Simulation summary

[r²SCAN] Y2Pt3PdSn2 in P3m1, lattice parameters set to Y2Pt3PdGa2 values: DOS within ~0.2 eV of E_F = 0.387 states/eV per atom, Hill shear modulus = 65.78 GPa, E_Hill = 177.1 GPa, elastic constant C11 = 315.9 GPa, elastic constant C12 = 192.6 GPa, elastic constant C13 = 135.5 GPa
[r2SCAN+SOC] YZnSb in P6_3/mmc: computed band-gap energy = 0.00 eV